Calculated properties

[r2SCAN+rVV10 with HSE06 band edges] Ru(0001)–Ta2O5(111) interface: n-type SBH = 1.09 eV
[r2SCAN with HSE06 band edges] crystalline Mo3WC4–amorphous HfSiO4 interface, with 4.5 interfacial O atoms per nm² (remark: a learned potential made the glass; doubtful): p-type SBH = 4.113 eV
[r2SCAN+rVV10 with HSE06 band edges] CoSn(20-21)/trigonal SiO2(10-10) interface (remark: this method failed a lab check: a barrier's change between two metals on one substrate): n-type SBH = 3.91 eV, p-type SBH = 3.96 eV
[r2SCAN+rVV10] P-6m2 NbN(10-10) on P63/mmc Na3Sb(0001): d_min (film–substrate) = 2.37 Å, interface dipole = 2.54 eV
[dielectric-dependent PBE0] amorphous Sc0.6La0.4O1.5 on GaN (remark: a learned potential made the glass): calculated E_g of the dielectric = 5.623 eV
[r2SCAN+rVV10] I4/mcm CuAl2(101) on I-42m Cu2CdSnTe4(103): d_min (film–substrate) = 2.50 Å, interface dipole = -0.05 eV
[r2SCAN+rVV10 with HSE06 band edges] film of BeSe(110) on KNdTe2(0001) (remark: 4f levels left out): valence band offset of BeSe with respect to KNdTe2 = -3.17 eV, conduction band offset of BeSe with respect to KNdTe2 = -1.43 eV
[r2SCAN+rVV10] AlB2-type YSi2(11-20) deposited on hexagonal MoTe2(0001): d_min (film–substrate) = 3.25 Å, interface dipole = -0.32 eV
[DFT-r2SCAN] crystalline Au3Pd–amorphous HfO2 interface, with 7 interfacial O atoms per nm² (remark: a learned potential made the glass; this method failed its lab check): effective gate work function φ_m,eff = 6.773 eV
[r2SCAN with HSE06 band edges] HfRh on H-terminated diamond(111) (remark: this method failed its lab check): n-type SBH = 4.33 eV, p-type SBH = 0.97 eV
[DFT-r2SCAN] YB12/6H-SiC(000-1) interface: interfacial energy γ = 1.53 J/m2
[r2SCAN+rVV10 with HSE06 band edges] film of InBO3(10-11) on SrCaSn(100): valence band offset of InBO3 with respect to SrCaSn = -3.98 eV, conduction band offset of InBO3 with respect to SrCaSn = 0.16 eV